Formula & Space group & Case & Functional & Isotropic ¹³C hyperfine coupling a [MHz] & Axial ¹³C hyperfine coupling b (A∥ = a + 2b) [MHz] & Net spin on the atom (in its Voronoi cell) [electrons] \\
\hline
cubic C & Fd$\bar{3}$m & Si-vacancy complex (Si$_{C}$–V$_{C}$), charge -1, spin 1/2, about C2h symmetry, nucleus: C with 4 C at 1.52 to 1.56 Å, 1.52 Å from the atom with the most spin, mean of 4 alike & PBEsol on HSE06 geometries & -3.00 & 1.85 & 0.010 \\